Compound  System  Method  Remark  Shortest Be–Te separation, defect charge -1 [angstrom]  Beryllium displacement from the lattice site in the -1 charge state [angstrom]
monoclinic As$_{2}$Te$_{3}$  $\mathrm{Be_{As}}$, 4i site, CN = 6 (Te), mean d = 2.87 Å  r2SCAN+rVV10  this charge state isn't settled  2.43  0.80